DFT results

Calculations on As3 Ga1 In3 Sb1 (space group Amm2) with HSE06 yield an average electron effective mass of 0.02 m₀. With MACE-MPA-0 (machine-learned potential), we obtain for Al2 La1 O6 Sc1 (space group Imm2) (remark: without LO-TO splitting) a maximum zone-center phonon frequency (no LO-TO splitting) of 726 cm^-1.